Computed values

- hydroxylated monoclinic HfO2(001), with 7.6 bridging OH per nm², then modified (added HCl: 5.7 per nm²), recoil ejection of Cl from the surface, kick along the outward normal to the Cl atom, which has no covalent bonds to the surface and is outermost, 1.06 nm² cell at 0 K, one trajectory after a recoil of 5.597 eV: r²SCAN molecular dynamics local moment μ_Cl (within atomic spheres, t = 10.3 fs) 0.00 μB, local moment μ_Cl (within atomic spheres, t = 19.3 fs) 0.00 μB, local moment μ_Cl (within atomic spheres, t = 29.8 fs) 0.00 μB, local moment μ_Cl (within atomic spheres, t = 41.8 fs) 0.00 μB, local moment μ_Cl (within atomic spheres, t = 55.3 fs) 0.00 μB